When a (111)-cut slab of Ti3Te (approx. thickness 7 Å, Sn instead of the outermost Ti) is calculated with HSE06, the density of states within about 0.2 eV of the Fermi level is 0.645 states/eV per atom.
We ran rev-vdW-DF2 on the (10-10) hexagonal CdPbSe2 surface [P63mc, No. 186] (film 3.7 angstroms in thickness) (remark: doubtful: it includes the strain energy of another functional's geometry) and found that its surface energy is 0.35 J/m².
We ran HSE06 on a molybdenum dopant on a ruthenium site in monoclinic CoRu2Sc3 [C2/m, No. 12] (1/8 substitution) and found that its substitution energy is 2.63 eV.
We ran r²SCAN on the (11-20) trigonal VTaN surface [P3m1, No. 156] (film 7.5 angstroms in thickness) and found that its work function is 3.65 eV.
We ran LDA on a sheet of Hf3Te2 [I4/mmm] (1 layer) and found that its density of states within about 0.2 eV of the Fermi level is 0.529 states/eV per atom.
We ran HSEsol on a nanosheet of monoclinic SnHfSe4 [P21/m, No. 11] (2 layers thick) and found that its electron affinity is 5.12 eV.
When the (101) tetragonal AuV8 surface [I4/mmm, No. 139] (film 11.6 angstroms in thickness) is calculated with HSE06, the work function is 3.72 eV.
When a neutral lead vacancy in tetragonal PbPd2Sc2 [P4/mbm, No. 127] (cell size N_atoms = 30) is calculated with r²SCAN, the mean outward shift of the defect site's first shell of neighbours is -0.005 Å and the largest shift of a host atom is 0.034 Å.
When orthorhombic Bi3Mg3Ga2 [Fmmm, No. 69] is calculated with PBEsol (remark: doubtful), the density of states within about 0.4 eV of the Fermi level is 0.376 states/eV per atom.
When alpha-ZrSi [Pnma] is calculated with r²SCAN, the density of states within about 0.2 eV of the Fermi level is 0.241 states/eV per atom.
When the (110) surface of CsO [Cmce] (10.6 Å film) is calculated with MS1 (remark: doubtful: it includes the strain energy of another functional's geometry), the surface energy is 0.19 J/m².
When Nb substituting for Si in MnFe2Si [Fm-3m] (1 in 8) is calculated with r²SCAN (remark: doubtful), the density of states within about 0.4 eV of the Fermi level is 0.634 states/eV per atom, the spin polarisation near the Fermi level is 82.91 %, the net spin moment of the cell is 25 μB and the largest spin moment on one atom is 2.845 μB.
We ran r²SCAN on Rb2LiTiCl6 [P-3m1] and found that its largest spin moment on one atom is 0.860 μB.
We ran vdW-DF-cx on the neutral lithium interstitial in trigonal VCsS2O8 [P-3, No. 147] (36-atom cell, μi = μi(pure element)) (remark: doubtful: it includes the strain energy of another functional's geometry) and found that its formation energy is -1.98 eV.
When the (100) tetragonal W5NbTa2 surface [I4/mmm, No. 139] (film 6.8 angstroms in thickness) is calculated with HSE12s, the density of states within about 0.2 eV of the Fermi level is 0.743 states/eV per atom.
When Sr4TiCoO8 [Cmmm] is calculated with PBEsol, the formation energy is -2.69 eV per atom.
We ran r²SCAN-L on a tellurium dopant on a beryllium site in wurtzite-derived BeSiN2 (1/8 substitution) (remark: doubtful) and found that its theoretical widest gap near the Fermi level is 1.418 eV.
When a sulfur dopant on an oxygen site in rhombohedral TaLi8O6 [R-3, No. 148] (with 16.7% sulfur) is calculated with LDA, the density of states within about 0.4 eV of the Fermi level is 0.300 states/eV per atom.
We ran r²SCAN+rVV10 on a neutral Ir vacancy (5-fold site) in Zr2Ir3PtSi4 [P-4m2] (40-atom cell, from the pure elements) (remark: doubtful: it includes the strain energy of another functional's geometry) and found that its formation energy is 2.76 eV.
When the neutral oxygen interstitial in cubic Rh7Ru [Fm-3m, No. 225] (cell size N_atoms = 32) is calculated with HSE12, the density of states within about 0.4 eV of the Fermi level is 0.759 states/eV per atom.
We ran PET-OMAD-S (machine-learned potential) on a neutral tungsten self-interstitial in monoclinic W3Ta2S5Se5 [Cm, No. 8] (30-atom cell, μi = μi(pure element)) (remark: doubtful: it includes the strain energy of another functional's geometry) and found that its formation energy is 1.31 eV.
When an indium dopant on a gold site in cubic AuBaGe [P213, No. 198] (1/8 substitution) is calculated with PET-OMat-S (machine-learned potential), the substitution energy is 0.73 eV.
When a phosphorus dopant on an arsenic site in tetragonal La4GeAs2 [I-42d, No. 122] (1/8 substitution) is calculated with SevenNet-l3i5 (machine-learned potential), the substitution energy is -0.01 eV.
We ran r²SCAN on the (101) tetragonal Ga5YLa4 surface [P4/mmm, No. 123] (film 3.6 angstroms in thickness) and found that its surface energy is 1.12 J/m².